Simulation summary

Crystal	Symmetry	Case	lab value	Theory	Remark	Bulk elastic modulus [GPa]
hexagonal tungsten carbide	No. 187	-	bulk modulus 384 GPa (WC type)	hybrid DFT (HSE06)	-	426
CdCu2SiSe4	No. 121	-	-	DFT (PBEsol)	-	70
Ge2HfSiO8	Pmmm	on the lattice of Ge2TiSiO8	-	DFT (PBEsol)	-	310
HgBi2 intermetallic	No. 164	-	-	DFT (r2SCAN)	doubtful: it relaxed to a cell whose proportions differ from the given one's by over 8%	19
scandium oxyfluoride (ScOF)	No. 166	-	-	MACE-MPA-0 (machine-learned potential)	-	144
Mg2GeSe4	No. 227	-	-	DFT (PBEsol)	-	60
ordered Rb0.8K0.2I	No. 71	-	-	PET-OMat-S+D3(BJ) (machine-learned potential)	-	12
Sr2NiCuP2	P-6m2	-	-	hybrid DFT (HSE06)	-	75
TaNiSi2 (tantalum nickel silicide)	No. 63	on the lattice of ZrNiSi2	-	DFT (r2SCAN)	-	123
Mg7MnO8 (magnesium manganese oxide)	No. 123	-	-	SevenNet-l3i5 (machine-learned potential)	-	116
AuBiO2	P21/m	-	-	rev-vdW-DF2	-	67
K2CuAuC4 (potassium copper gold carbide)	No. 123	on the lattice of Rb2CuAuC4	-	DFT (r2SCAN)	-	28
Ca2ZnAsSb	Cmc21	-	-	PET-OMAD-S (machine-learned potential)	-	45
V2MoFe intermetallic	No. 225	-	-	MACE-MPA-0 (machine-learned potential)	-	273
ZrPd8 intermetallic	No. 139	-	-	DFT (r2SCAN)	-	182
neon (Ne)	No. 225	at 4 GPa	Ne (solid) at ambient pressure: bulk modulus 1.1 GPa (temperature above 0 K)	HSE06+D3	-	23